Formula; Space group; Case; Functional; Largest atomic spin magnetic moment [Bohr magnetons]
ULi3O4; I4/mmm; ε_[100] = +3%, uniaxial; HSE; 1.076